DFT results

compound & space group & system & method & remark & interatomic separation r(V-O) for the 3 O atoms closest to V [Å] & V–O bond-stretching force constant (3 nearest O neighbours) [eV/Å²] & separation between vanadium and its 4th closest neighboring oxygen atom [Å] & bond-stretching force constant k between V and its 4th closest O atom [eV/Å²] & separation between vanadium and its 5th closest neighboring oxygen atom [Å] & bond-stretching force constant k between V and its 5th closest O atom [eV/Å²] \\
\hline
ZnInGaO4 & R3m & V on Zn's site, ordered model, charge +3 & HSE & its small supercell probably lowers the symmetry & 1.73 & 23.5 & 1.76 & 17.7 & 2.47 & -3.2 \\